Computed values

According to MGGAC, HfTa2Nb2 [R-3m] has an electronic density of states near the Fermi level (within about 0.4 eV) of 1.293 states/eV per atom.